Calculated properties

1. gaseous Ge(OH)(iPr-amd), name: (N,N'-diisopropylacetamidinato)(hydroxo)germanium: G0W0@ωB97X-D3(BJ)//ωB97X-D3(BJ) (remark: not checked against measurements) BE of occupied level 27 (levels counted from the highest, degeneracies grouped) 29.2 eV, BE of occupied level 28 (levels counted from the highest, degeneracies grouped) 29.5 eV